Simulation summary

When I substituting for Cl (site 3 of 3) in Cs5RbCl6 in P-3m1 (1 in 18) is calculated with MACE-MPA-0 (machine-learned potential), the substitution energy E$_{sub}$ is 0.91 eV.
When Zn replacing Ga (Zn$_\text{Ga}$) (next to 8 Ga and 4 Ta) in TaNbGa$_6$ in P4/mmm (substituted fraction x = 1/24) is calculated with r²SCAN, the substitution energy E$_{sub}$ is -0.13 eV.
When Sn replacing Ge (Sn$_\text{Ge}$) in WGe$_2$ in I4/mmm (substituted fraction x = 1/18) is calculated with r²SCAN, the substitution energy E$_{sub}$ is 0.97 eV.
When S substituting for Br in CsK3Br4 in Im-3m (1 in 16) is calculated with LDA (remark: doubtful: it includes the strain energy of another functional's geometry), the substitution energy E$_{sub}$ is 3.25 eV.
When P replacing S (P$_\text{S}$) in SbSBr in Pnma (substituted fraction x = 1/8) is calculated with PET-OMat-S (machine-learned potential) (remark: doubtful: it includes the strain energy of another functional's geometry), the substitution energy E$_{sub}$ is 1.45 eV.
When S replacing N (S$_\text{N}$) in In$_2$NP in R3m (substituted fraction x = 1/7) is calculated with GGA-PBEsol, the substitution energy E$_{sub}$ is -1.93 eV.
When Pd replacing Pt (Pd$_\text{Pt}$) in PtCuAl$_3$ in P3m1 (+2% (0001) epitaxial strain, dopant fraction 1/9) is calculated with GGA-PBEsol (remark: doubtful: it includes the strain energy of another functional's geometry), the substitution energy E$_{sub}$ is 0.55 eV.
We ran GGA-PBE on Ge replacing Sb (Ge$_\text{Sb}$) in AuSb$_2$ in Pa-3 (substituted fraction x = 1/16) and found that its substitution energy E$_{sub}$ is 0.26 eV.
We ran GGA-PBEsol on Ag replacing Ir (Ag$_\text{Ir}$) (next to 3 Ga and 6 Th) in ThIrGa in P31m (substituted fraction x = 1/9) and found that its substitution energy E$_{sub}$ is 1.59 eV.
We ran PW91 on Sb replacing Sn (Sb$_\text{Sn}$) (next to 1 Si and 3 Sn) in Sn$_2$GeSi in R3m (substituted fraction x = 1/14) (remark: doubtful: it includes the strain energy of another functional's geometry) and found that its substitution energy E$_{sub}$ is 0.12 eV.
When P substituting for O in stishovite (SiO2) in P42/mnm (1 in 16) is calculated with SevenNet-0 (machine-learned potential), the substitution energy E$_{sub}$ is 9.62 eV.
When Sn replacing In (Sn$_\text{In}$) in InGa$_3$Se$_3$S in P3m1 (substituted fraction x = 1/4) is calculated with LDA (remark: doubtful: it includes the strain energy of another functional's geometry), the substitution energy E$_{sub}$ is 1.22 eV.
When Sb replacing Mg (Sb$_\text{Mg}$) in SrMg$_2$As$_2$ in P-3m1 (ε$_{biaxial}$ = -3%, strain plane (0001) in the ordered-cell basis, doping level 1/12) is calculated with GGA-PBE (remark: doubtful), the substitution energy E$_{sub}$ is 2.82 eV.
We ran r²SCAN+rVV10 on As replacing Te (As$_\text{Te}$) (site 2 of 4) in In$_3$Ga$_3$Se$_2$Te$_4$ in Cm (substituted fraction x = 1/12) (remark: doubtful: it includes the strain energy of another functional's geometry) and found that its substitution energy E$_{sub}$ is 1.13 eV.
We ran GGA-PBEsol on Al replacing Si (Al$_\text{Si}$) in WSiC$_2$ in P6$_3$mc (substituted fraction x = 1/8) and found that its substitution energy E$_{sub}$ is 0.34 eV.
We ran GGA-PBE on B replacing Si (B$_\text{Si}$) (site 3 of 5) in Ge$_3$Si$_5$ in P3m1 (substituted fraction x = 1/20) (remark: doubtful: it includes the strain energy of another functional's geometry) and found that its substitution energy E$_{sub}$ is 0.82 eV.
When Cd replacing Pd (Cd$_\text{Pd}$) (4-fold site) in Pd$_2$Si in Pnma (substituted fraction x = 1/16) is calculated with GGA-PBE (remark: doubtful: it includes the strain energy of another functional's geometry), the substitution energy E$_{sub}$ is 2.52 eV.
We ran GGA-PBEsol on B substituting for Si (next to 1 Ge and 3 Sn) in Si2GeSn in R3m (1 in 14) (remark: doubtful: it includes the strain energy of another functional's geometry) and found that its substitution energy E$_{sub}$ is 0.64 eV.
We ran GGA-PBEsol on Li replacing Pb (Li$_\text{Pb}$) (site 1 of 2) in Pb$_4$SnSe$_5$ in C2/m (substituted fraction x = 1/12) and found that its substitution energy E$_{sub}$ is -0.57 eV.
We ran GGA-PBEsol on Mn substituting for Fe (12-fold site) in Fe2As in P4/nmm (1 in 16) and found that its substitution energy E$_{sub}$ is 0.09 eV.
We ran GGA-PBEsol on As replacing P (As$_\text{P}$) in LiPF$_6$ in R-3 (substituted fraction x = 1/4) (remark: doubtful: two programs disagree under PBEsol) and found that its substitution energy E$_{sub}$ is 3.08 eV.
We ran rev-vdW-DF2 on W substituting for Zr in ZrOs2 in P63/mmc (1 in 12) (remark: doubtful: it includes the strain energy of another functional's geometry) and found that its substitution energy E$_{sub}$ is 2.25 eV.
We ran GGA-PBEsol on Sb replacing Si (Sb$_\text{Si}$) in Mg$_2$SnSiN$_4$ in I-4 (substituted fraction x = 1/4) (remark: doubtful: it includes the strain energy of another functional's geometry) and found that its substitution energy E$_{sub}$ is 5.26 eV.
When Cd replacing Al (Cd$_\text{Al}$) in Sc$_2$AlN$_3$ in P-3m1 (substituted fraction x = 1/4) is calculated with GGA-PBE (remark: doubtful: it includes the strain energy of another functional's geometry), the substitution energy E$_{sub}$ is 5.12 eV.
We ran GGA-PBE on Sn replacing Al (Sn$_\text{Al}$) in Sc$_2$LaAlO$_6$ in R3 (substituted fraction x = 1/4) and found that its substitution energy E$_{sub}$ is 4.34 eV.
We ran MACE-MPA-0 (machine-learned potential) on Sb replacing Zn (Sb$_\text{Zn}$) in Mg$_5$ZnO$_6$ in P2/m (substituted fraction x = 1/4) and found that its substitution energy E$_{sub}$ is 4.51 eV.
When Pb substituting for Al (6-fold site) in Al2O3 in R3m (1 in 14) is calculated with SevenNet-0 (machine-learned potential), the substitution energy E$_{sub}$ is 5.80 eV.
When Hg replacing Li (Hg$_\text{Li}$) in ferroelectric LiNbO$_3$ in R3c (substituted fraction x = 1/8) is calculated with BLYP (remark: doubtful: it includes the strain energy of another functional's geometry), the substitution energy E$_{sub}$ is 5.75 eV.
When Cu replacing Mn (Cu$_\text{Mn}$) (next to 1 Mg, 1 Mn and 6 Te) in MgMn$_2$Te$_3$ in P-3m1 (substituted fraction x = 1/12) is calculated with GGA-PBE, the substitution energy E$_{sub}$ is 0.59 eV.
When Si replacing Sn (Si$_\text{Sn}$) in SnGeO$_4$ in Pmn2$_1$ (substituted fraction x = 1/4) is calculated with GGA-PBEsol (remark: doubtful), the substitution energy E$_{sub}$ is -2.82 eV.
When B at a substitutional site (B$_\text{C}$) in a sheet of C (substituted fraction x = 1/54) is calculated with GGA-PBE (remark: doubtful: the k-mesh, or the interpolation on it, may be too coarse), the substitution energy E$_{sub}$ is 0.58 eV.
When O replacing N (O$_\text{N}$) (next to 6 Mo) in Mo$_3$CrN$_4$ in P-6m2 (substituted fraction x = 1/16) is calculated with GGA-PBE (remark: doubtful), the substitution energy E$_{sub}$ is -0.57 eV.